Simulation summary

## Li$_3$Nd$_3$Mo$_2$O$_{12}$ (100) surface in Ia$\bar{3}$d
r²SCAN results
surface energy γ: 1.24 J m-2